{"compound": "ordered Mg0.4Zn0.6O", "space_group": "No. 160", "system": "under 4 GPa pressure", "method": "vdW-DF2", "volume [Å³ per atom]": 12.5}
{"compound": "ordered TiGa0.25Al0.75", "space_group": "No. 47", "method": "MACE-MPA-0 (machine-learned potential)", "volume [Å³ per atom]": 16.0}